Computed values

According to r2SCAN, alpha-BiB3O6 (C2) has a net magnetic moment of 0.0 μB per atom. According to r2SCAN, SmPt3Si (P4mm) (remark: 4f moments left out) has a net magnetic moment of 0.0 μB per atom.